formula; system; functional; remark; adsorption energy for molecular (undissociated) adsorption, negative if favourable [eV]
clean (0001) surface of ruthenium; "(tert-butylimido)tris(dimethylamido)tantalum adsorbed on a full inhibitor layer of aniline (bound by aniline → C6H6N* + ½ H2; 1.9 per nm²), 1.57 nm² cell"; r2SCAN+rVV10; not checked against measurements; -1.15
non-crystalline SiO2 with 4.1 surface OH groups per square nanometer; "MoO2Cl2 adsorbed on a full inhibitor layer of butyl(dimethylamino)dimethylsilane (bound by SiMe2(nBu)(NMe2) + H* → SiC6H15* + C2H7N; 2.1 per nm²), 1.45 nm² cell"; optB88-vdW//r2SCAN+rVV10; "not checked against measurements; one patch of a glass that a learned potential made; the slab has a lower form"; -0.68
amorphous Si3N4 with surface densities of 4.3 NH2 and 4.3 NH per nm²; "dicarbonyl(cyclopentadienyl)(ethyl)ruthenium adsorbed on a full inhibitor layer of acetic acid (bound by AcOH + NH2* → C2H3O2* + NH3; 4.3 per nm²), 1.16 nm² cell"; optB88-vdW//r2SCAN+rVV10; "not checked against measurements; one patch of a glass that a learned potential made; the slab has a lower form"; -1.03
clean (110) surface of tungsten; (ethylcyclopentadienyl)(pyrrolyl)ruthenium adsorbed, 1.13 nm² cell; optB88-vdW//r2SCAN+rVV10; "not checked against measurements; crowded by its periodic images; the adsorbed molecule has a nearly broken bond"; -4.86
non-crystalline Al2O3 with 7.2 surface OH groups per square nanometer; "MoCl5 adsorbed on a full inhibitor layer of butylphosphonic acid (bound by BuPO3H2 + OH* → PC4H10O3* + H2O; 5.4 per nm²), 1.11 nm² cell"; HSE06-D3(BJ)//r2SCAN+rVV10; "not checked against measurements; one patch of a glass that a learned potential made; the reference layer relaxed to a lower form; the slab has a lower form"; -0.61